Crystal & Symmetry & System & Theory & Result & expt. \\
\hline
RuCoSi4 & R-3m & at 10 GPa & AM05 & N(E) within ~0.4 eV of EF 0.373 states/eV per atom & - \\
Co2USi2 & Fmmm, orthorhombic & +3% (001) biaxial strain, out-of-plane dimension fixed & DFT (PBEsol) & N(E) within ~0.4 eV of EF 1.596 states/eV per atom; electron spin polarization in an energy window around EF 10.56 %; maximum local spin moment 1.508 μ_B; elastic strain energy 21.80 meV per atom; average in-plane stress (tensile positive) 7.981 GPa & - \\
Zn4CuIr3 & Cmcm, orthorhombic & - & r2SCAN meta-GGA & N(E) within ~0.4 eV of EF 0.400 states/eV per atom; energy per atom referenced to the I4/mmm atomic arrangement -11.48 meV per atom & - \\
PtSbSe & P213, cubic & - & DFT-LDA & N(E) within ~0.4 eV of EF 0.425 states/eV per atom & - \\
AlFe3SiGe & P4/nmm, tetragonal & - & DFT-LDA & N(E) within ~0.4 eV of EF 0.669 states/eV per atom & - \\
Cu4MgCaSr2As4 & C2/m, monoclinic & lattice parameters set to Sr2CaMgCu4P4 values & r2SCAN meta-GGA & N(E) within ~0.4 eV of EF 0.119 states/eV per atom & - \\
4Hb-tantalum disulfide & - & uniaxial strain ε = -3% along [1-100] & DFT-LDA & N(E) within ~0.4 eV of EF 0.510 states/eV per atom & - \\
NiIr2Cr & I-4m2, tetragonal & - & r2SCAN meta-GGA & N(E) within ~0.4 eV of EF 1.150 states/eV per atom; maximum local spin moment 2.664 μ_B & - \\
Sn9Si2C & P3m1, trigonal & uniaxial strain ε = -2.4% along [1-100] & MS-B86bl & N(E) within ~0.4 eV of EF 0.204 states/eV per atom & - \\
Pd6MnNiS8 & P2/m & +0.5% uniaxial strain along [100] & BEEF-vdW & N(E) within ~0.4 eV of EF 0.294 states/eV per atom; electron spin polarization in an energy window around EF -20.54 %; maximum local spin moment 3.723 μ_B & - \\
manganese aluminum & P4/mmm, tetragonal & ↑↑ spin arrangement & DFT-LDA & N(E) within ~0.4 eV of EF 0.655 states/eV per atom; electron spin polarization in an energy window around EF -34.96 %; maximum local spin moment 2.051 μ_B & MnAl (τ, P4/mmm): ordered moment = 1.94 μB (for Mn) \\
AgMnTiS4 & Imma & +3% biaxial strain in the (001) plane & r2SCAN meta-GGA & N(E) within ~0.4 eV of EF 0.318 states/eV per atom; maximum local spin moment 3.814 μ_B; elastic strain energy 4.415 meV per atom; average in-plane stress (tensile positive) 0.478 GPa & - \\
Al8Ag2Ni3Rh3 & P4/mmm, tetragonal & lattice parameters set to Rh3Ni3Cu2Al8 values & SCAN & N(E) within ~0.4 eV of EF 0.373 states/eV per atom & - \\
NbP6O12 & R-3, rhombohedral & (0001) biaxial strain, ε = +2.4% & DFT-LDA & N(E) within ~0.4 eV of EF 0.286 states/eV per atom & - \\
Ag10TiHf & I4/mmm, tetragonal & uniaxial strain ε = -1% along [001] & r2SCAN meta-GGA & N(E) within ~0.4 eV of EF 0.550 states/eV per atom; elastic strain energy 0.215 meV per atom; uniaxial stress σ (positive in tension) -0.542 GPa & - \\
Cr4ZrHf & P-3m1, trigonal & - & OFR2 & N(E) within ~0.4 eV of EF 0.891 states/eV per atom & - \\